First-principles data

Within hybrid DFT (HSE06), a sheet of In2Si2Te5S is found to have a mean distance to the nearest neighbour of 2.460 Å, a height between the outermost atoms of 3.814 Å, a lattice constant a of 6.901 Å, a lattice constant b of 12.08 Å, a mean distance from Te to its nearest neighbour of 2.505 Å and a mean distance from S to its nearest neighbour of 2.129 Å.
Within hybrid DFT (HSE06), a (11-20)-oriented KTe surface (P63/mmc, #194) (5.6 Å film) is found to have a mean distance to the nearest neighbour of 3.091 Å, a distance between the film's outermost nuclei of 3.172 Å and a shortest distance between two atoms of 2.793 Å.
Within DFT (PBEsol), the (110) surface of Cu7Al3 (C2/m) (3.6 Å film) is found to have a mean distance to the nearest neighbour of 2.429 Å, a distance between the film's outermost nuclei of 2.129 Å and a shortest distance between two atoms of 2.424 Å.
Within DFT (r2SCAN), a (010)-oriented Y2Cr2C3 surface (C2/m, #12) (6.7 Å film) is found to have a mean distance to the nearest neighbour of 2.040 Å, a distance between the film's outermost nuclei of 5.127 Å and a shortest distance between two atoms of 1.841 Å.
Within r²SCAN+D3(BJ), a sheet of HfTaTi2Se8 (Cm) (1 layer) is found to have a mean distance to the nearest neighbour of 2.566 Å, a height between the outermost atoms of 3.162 Å, a lattice constant a of 3.588 Å and a lattice constant b of 12.44 Å.
Within DFT (r2SCAN), a (110)-oriented Ca2Ti2SnO8 surface (C2/m, #12) (10.5 Å film) is found to have a mean distance to the nearest neighbour of 1.956 Å, a distance between the film's outermost nuclei of 9.280 Å and a shortest distance between two atoms of 1.716 Å.
a (100)-oriented Nb6Mo surface (C2/m, #12) (5.1 Å film) was studied in DFT (r2SCAN), where its mean distance to the nearest neighbour equals 2.705 Å, its distance between the film's outermost nuclei equals 3.812 Å and its shortest distance between two atoms equals 2.639 Å.
Within DFT (r2SCAN), a (010)-oriented In3Se2S2 surface (C2/m, #12) (7.7 Å film) is found to have a mean distance to the nearest neighbour of 2.559 Å, a distance between the film's outermost nuclei of 8.318 Å and a shortest distance between two atoms of 2.501 Å.
a (100)-oriented Zr2ZnAl surface (I4/mmm, #139) (6.4 Å film) was studied in DFT (r2SCAN), where its mean distance to the nearest neighbour equals 2.907 Å, its distance between the film's outermost nuclei equals 4.377 Å and its shortest distance between two atoms equals 2.855 Å.
Within DFT (r2SCAN), the (010) surface of LaYO4 (Cm) (4.0 Å film) is found to have a mean distance to the nearest neighbour of 1.940 Å, a distance between the film's outermost nuclei of 2.287 Å and a shortest distance between two atoms of 1.488 Å.
Within DFT (r2SCAN), a (110)-oriented ZrRhZnIn surface (F-43m, #216) (4.6 Å film) is found to have a mean distance to the nearest neighbour of 2.716 Å, a distance between the film's outermost nuclei of 3.571 Å and a shortest distance between two atoms of 2.585 Å.
a (100)-oriented KAuTe2 surface (P4/mbm, #127) (8.0 Å film) was studied in hybrid DFT (HSE06), where its mean distance to the nearest neighbour equals 2.908 Å, its distance between the film's outermost nuclei equals 6.917 Å and its shortest distance between two atoms equals 2.655 Å.
A (11-20) thin film of Ga4AlN2P3 (about 7 Å thick (on the ordered crystal's own axes), with Sb for the outermost P) was studied in DFT (PBEsol), where its mean distance to the nearest neighbour equals 2.093 Å, its height between the outermost atoms equals 7.223 Å and its distance from a replaced site to the nearest atom of the rest of the film equals 2.541 Å.
The (11-20) surface of In2Al2PAs3 (P3m1) (8.2 Å film) was studied in hybrid DFT (HSE06), where its mean distance to the nearest neighbour equals 2.460 Å, its distance between the film's outermost nuclei equals 7.070 Å and its shortest distance between two atoms equals 2.287 Å.
Within DFT (r2SCAN), the (0001) surface of HfGe2 (P6222) (21.0 Å film) is found to have a mean distance to the nearest neighbour of 2.739 Å, a distance between the film's outermost nuclei of 18.68 Å and a shortest distance between two atoms of 2.708 Å.
a (110)-oriented Ti3Ni5 surface (P4/mmm, #123) (8.7 Å film) was studied in DFT (r2SCAN), where its mean distance to the nearest neighbour equals 2.419 Å, its distance between the film's outermost nuclei equals 6.681 Å and its shortest distance between two atoms equals 2.357 Å.
Within DFT (r2SCAN), a (110)-oriented MoPAs surface (C2/m, #12) (8.9 Å film) is found to have a mean distance to the nearest neighbour of 2.414 Å, a distance between the film's outermost nuclei of 8.258 Å and a shortest distance between two atoms of 2.247 Å.
a (10-10)-oriented SrMgAl4 surface (P6/mmm, #191) (16.1 Å film) was studied in DFT (r2SCAN), where its mean distance to the nearest neighbour equals 2.816 Å, its distance between the film's outermost nuclei equals 14.42 Å and its shortest distance between two atoms equals 2.608 Å.
A (110) thin film of VRu (about 8 Å thick, with Cu for the outermost Ru) was studied in DFT (PBEsol), where its mean distance to the nearest neighbour equals 2.535 Å, its height between the outermost atoms equals 6.395 Å and its distance from a replaced site to the nearest atom of the rest of the film equals 2.522 Å.
Within DFT (r2SCAN), a (11-20)-oriented Mo2Ru3Ni surface (P3m1, #156) (5.4 Å film) is found to have a mean distance to the nearest neighbour of 2.495 Å, a distance between the film's outermost nuclei of 3.999 Å and a shortest distance between two atoms of 2.377 Å.
Within hybrid DFT (HSE06), a (010)-oriented Al2Si2O7 surface (P21/c, #14) (4.7 Å film) is found to have a mean distance to the nearest neighbour of 1.683 Å, a distance between the film's outermost nuclei of 3.676 Å and a shortest distance between two atoms of 1.632 Å.
Within DFT (r2SCAN), a (110)-oriented Pt5Ni4Cu surface (P4/mmm, #123) (3.8 Å film) is found to have a mean distance to the nearest neighbour of 2.522 Å, a distance between the film's outermost nuclei of 1.900 Å and a shortest distance between two atoms of 2.502 Å.
a (001)-oriented La2GaTe surface (Cmcm, #63) (17.4 Å film) was studied in DFT (r2SCAN), where its mean distance to the nearest neighbour equals 3.067 Å, its distance between the film's outermost nuclei equals 15.91 Å and its shortest distance between two atoms equals 2.677 Å.
a (010)-oriented ZrPdGe surface (P21/m, #11) (5.9 Å film) was studied in DFT (r2SCAN), where its mean distance to the nearest neighbour equals 2.590 Å, its distance between the film's outermost nuclei equals 4.380 Å and its shortest distance between two atoms equals 2.461 Å.